DFT results

crystal  system  theory  remark  result
gaseous CoH2Cl  name: chlorodihydridocobalt  ωB97M-V//ωB97X-D3(BJ)  a ground state's spin is unsure; a species has a lower, rearranged form; spin-contaminated  Co 3d contribution to the orbital from which the electron is removed in vertical ionisation 91 %; Cl 3p contribution to the orbital from which the electron is removed in vertical ionisation 8 %; root-mean-square (RMS) radius of the orbital from which the electron is removed in vertical ionization 0.9 Å
gaseous Co(CO)(NO)(NCMe)  name: (acetonitrile)(carbonyl)(nitrosyl)cobalt  ωB97M-V//ωB97X-D3(BJ)  spin-contaminated  Co 3d contribution to the orbital from which the electron is removed in vertical ionisation 88 %; Co 4s contribution to the orbital from which the electron is removed in vertical ionisation 7 %; root-mean-square (RMS) radius of the orbital from which the electron is removed in vertical ionization 1.0 Å